Computed values

Mn2TiO4 (space group P4322) / r²SCAN+U / calculated E_gap 1.8 eV
monoclinic HfIBr2 (space group Pm, #6) / HSEsol / calculated E_gap 0.8 eV
rhombohedral TiHfPb2O6 (space group R3m, #160) / DD-r²SCANH with spin-orbit coupling / calculated E_gap 4.1 eV
monoclinic OsCr3B2 (space group Cm, #8) / r2SCAN / calculated E_gap 0.0 eV